DFT results

Crystal	Symmetry	Method	Result
RaLi2SiSe4	I-42m	HISS	single-crystal elastic constant C13 25.51 GPa; single-crystal elastic constant C33 50.77 GPa; single-crystal elastic constant C44 18.30 GPa; Poisson's ratio νH in the Hill approximation 0.286; aggregate compressional wave velocity VP 3.683 km/s; transverse elastic wave velocity in the polycrystal 2.017 km/s
VGa3O7	R3m	DFT (PBEsol)	single-crystal elastic constant C13 117.5 GPa; single-crystal elastic constant C33 234.3 GPa; single-crystal elastic constant C44 58.04 GPa; Poisson's ratio νH in the Hill approximation 0.336; aggregate compressional wave velocity VP 6.713 km/s; transverse elastic wave velocity in the polycrystal 3.333 km/s
CsYO2	R-3m	DFT (PBEsol)	single-crystal elastic constant C13 34.31 GPa; single-crystal elastic constant C33 159.6 GPa; single-crystal elastic constant C44 28.04 GPa; Poisson's ratio νH in the Hill approximation 0.267; aggregate compressional wave velocity VP 5.072 km/s; transverse elastic wave velocity in the polycrystal 2.858 km/s
CuRh	I41/amd	DFT (PBEsol)	single-crystal elastic constant C13 187.9 GPa; single-crystal elastic constant C33 320.6 GPa; single-crystal elastic constant C44 116.7 GPa; directionally averaged bare plasma frequency 4.178 eV; ħω_p,ab 4.522 eV; free-carrier plasma energy in the c direction 3.388 eV
ZrTiZn	I4mm	DFT (PBEsol)	single-crystal elastic constant C13 102.1 GPa; single-crystal elastic constant C33 130.4 GPa; single-crystal elastic constant C44 81.63 GPa; Poisson's ratio νH in the Hill approximation 0.337; aggregate compressional wave velocity VP 5.116 km/s; transverse elastic wave velocity in the polycrystal 2.538 km/s
GaGeSb2	R-3m	DFT (PBEsol)	single-crystal elastic constant C13 57.76 GPa; single-crystal elastic constant C33 83.86 GPa; single-crystal elastic constant C44 47.79 GPa; Poisson's ratio νH in the Hill approximation 0.329; aggregate compressional wave velocity VP 3.842 km/s; transverse elastic wave velocity in the polycrystal 1.940 km/s
TlPbTeBr	R3m	DFT (PBEsol)	single-crystal elastic constant C13 22.47 GPa; single-crystal elastic constant C33 41.70 GPa; single-crystal elastic constant C44 14.60 GPa; Poisson's ratio νH in the Hill approximation 0.332; aggregate compressional wave velocity VP 2.385 km/s; transverse elastic wave velocity in the polycrystal 1.197 km/s
Al2ZrGe	I4/mmm	DFT (PBEsol)	single-crystal elastic constant C13 46.84 GPa; single-crystal elastic constant C33 205.3 GPa; single-crystal elastic constant C44 62.66 GPa; Poisson's ratio νH in the Hill approximation 0.233; aggregate compressional wave velocity VP 6.314 km/s; transverse elastic wave velocity in the polycrystal 3.727 km/s
stannite ZnCu2SiS4	I-42m	vdW-DF2	single-crystal elastic constant C13 49.23 GPa; single-crystal elastic constant C33 87.92 GPa; single-crystal elastic constant C44 42.48 GPa; Poisson's ratio νH in the Hill approximation 0.286; aggregate compressional wave velocity VP 5.357 km/s; transverse elastic wave velocity in the polycrystal 2.932 km/s
TiAg2MgS4	I-42m	DFT (PBEsol)	single-crystal elastic constant C13 58.93 GPa; single-crystal elastic constant C33 73.10 GPa; single-crystal elastic constant C44 13.74 GPa; Poisson's ratio νH in the Hill approximation 0.414; aggregate compressional wave velocity VP 4.561 km/s; transverse elastic wave velocity in the polycrystal 1.748 km/s
Sn3ZrS7Se	P3m1	HSE06+D3(BJ)	single-crystal elastic constant C13 14.64 GPa; single-crystal elastic constant C33 43.06 GPa; single-crystal elastic constant C44 13.87 GPa; Poisson's ratio νH in the Hill approximation 0.232
ordered In0.125Ga0.375Al0.5Sb	R3m	r2SCAN meta-GGA	single-crystal elastic constant C13 26.40 GPa; single-crystal elastic constant C33 107.5 GPa; single-crystal elastic constant C44 27.85 GPa; Poisson's ratio νH in the Hill approximation 0.252; empirical-model Hv 4.762 GPa; aggregate compressional wave velocity VP 4.414 km/s
HfSrP2	R-3m	DFT (PBEsol)	single-crystal elastic constant C13 56.37 GPa; single-crystal elastic constant C33 149.9 GPa; single-crystal elastic constant C44 71.03 GPa; directionally averaged bare plasma frequency 2.565 eV; ħω_p,ab 2.697 eV; free-carrier plasma energy in the c direction 2.279 eV
CaIrGaMg	R3m	DFT (PBEsol)	single-crystal elastic constant C13 24.14 GPa; single-crystal elastic constant C33 71.43 GPa; single-crystal elastic constant C44 14.59 GPa; directionally averaged bare plasma frequency 4.391 eV; ħω_p,ab 5.057 eV; free-carrier plasma energy in the c direction 2.583 eV
ScRuCo2C	P4/mmm	DFT (PBEsol)	single-crystal elastic constant C13 125.8 GPa; single-crystal elastic constant C33 521.1 GPa; single-crystal elastic constant C44 107.7 GPa; maximum site-projected spin moment 0.514 μ_B; Poisson's ratio νH in the Hill approximation 0.275; aggregate compressional wave velocity VP 7.153 km/s
LiYTe2	I41/amd	WC	single-crystal elastic constant C13 12.19 GPa; single-crystal elastic constant C33 66.50 GPa; single-crystal elastic constant C44 17.15 GPa; Poisson's ratio νH in the Hill approximation 0.244; aggregate compressional wave velocity VP 3.813 km/s; transverse elastic wave velocity in the polycrystal 2.220 km/s
InPdPtLa	R3m	DFT (PBEsol)	single-crystal elastic constant C13 63.04 GPa; single-crystal elastic constant C33 103.5 GPa; single-crystal elastic constant C44 31.17 GPa; directionally averaged bare plasma frequency 5.030 eV; ħω_p,ab 5.655 eV; free-carrier plasma energy in the c direction 3.454 eV
AuRb3I2	I4/mmm	DFT-LDA	single-crystal elastic constant C13 2.94 GPa; single-crystal elastic constant C33 37.76 GPa; single-crystal elastic constant C44 2.49 GPa; Poisson's ratio νH in the Hill approximation 0.316; aggregate compressional wave velocity VP 2.220 km/s; transverse elastic wave velocity in the polycrystal 1.151 km/s
MgPO3	R-3	DFT (PBEsol)	single-crystal elastic constant C13 104.9 GPa; single-crystal elastic constant C33 311.2 GPa; single-crystal elastic constant C44 82.84 GPa; Poisson's ratio νH in the Hill approximation 0.293; aggregate compressional wave velocity VP 9.153 km/s; transverse elastic wave velocity in the polycrystal 4.951 km/s
Ga2BaO4	I41/a	HISS+SOC	single-crystal elastic constant C13 110.9 GPa; single-crystal elastic constant C33 279.5 GPa; single-crystal elastic constant C44 18.33 GPa; Poisson's ratio νH in the Hill approximation 0.395; aggregate compressional wave velocity VP 5.100 km/s; transverse elastic wave velocity in the polycrystal 2.124 km/s
ordered Cs0.5Rb0.5LiSe	P4mm	HSE06 hybrid DFT	single-crystal elastic constant C13 12.46 GPa; single-crystal elastic constant C33 24.20 GPa; single-crystal elastic constant C44 9.46 GPa; Poisson's ratio νH in the Hill approximation 0.241; aggregate compressional wave velocity VP 3.039 km/s; transverse elastic wave velocity in the polycrystal 1.776 km/s
La2CF2	P-3m1	rVV10	single-crystal elastic constant C13 63.33 GPa; single-crystal elastic constant C33 155.6 GPa; single-crystal elastic constant C44 47.98 GPa; Poisson's ratio νH in the Hill approximation 0.294; aggregate compressional wave velocity VP 5.205 km/s; transverse elastic wave velocity in the polycrystal 2.810 km/s
NiSc2Mg	P4/mmm	DFT (PBEsol)	single-crystal elastic constant C13 55.76 GPa; single-crystal elastic constant C33 59.86 GPa; single-crystal elastic constant C44 48.87 GPa; directionally averaged bare plasma frequency 4.146 eV; ħω_p,ab 4.435 eV; free-carrier plasma energy in the c direction 3.495 eV
ordered LiMg0.5Zn0.5As	P-4m2	DFT (PBEsol)	single-crystal elastic constant C13 29.31 GPa; single-crystal elastic constant C33 103.0 GPa; single-crystal elastic constant C44 41.86 GPa; Poisson's ratio νH in the Hill approximation 0.203; aggregate compressional wave velocity VP 5.256 km/s; transverse elastic wave velocity in the polycrystal 3.209 km/s